DFT results

Task: estimate the DFT (PBEsol) result for PbSn₃Se₄ [Pm-3m] (remark: doubtful: it includes the strain energy of another functional's geometry).
Answer: energy of mixing ΔE_mix (reference states: PbSe and SnSe, both in space group Fm-3m) 6.043 meV/atom

Q: What does DFT-LDA give for PbSnSe₂ [P4/mmm] (remark: doubtful: it includes the strain energy of another functional's geometry)?
A: The energy of mixing ΔE_mix (reference states: PbSe and SnSe, both in space group Fm-3m) is 3.205 meV/atom.